the reaction HI* → H* + I* on Ir(111) precovered with 2.9 PF3 per nm², 1.03 nm² cell; optB88-vdW//rev-vdW-DF2 (remark: the same calculation in rev-vdW-DF2 missed its lab check on clean surfaces' barriers; any barrier to entering the layer is left out; the saddle is mainly another motion than the bond's breaking); energy of the transition state relative to the gas-phase reactant -0.68 eV
BH3* → BH2* + H* step on the (211) facet of Rh precovered with 1.7 hfac per nm², 1.78 nm² cell, hfac: hexafluoroacetylacetonate; optB88-vdW//rev-vdW-DF2 (remark: the same calculation in rev-vdW-DF2 missed its lab check on clean surfaces' barriers; the layer has a lower arrangement that the search missed; the search may have missed a lower arrangement of the layer; any barrier to entering the layer is left out); energy of the transition state relative to the gas-phase reactant -2.26 eV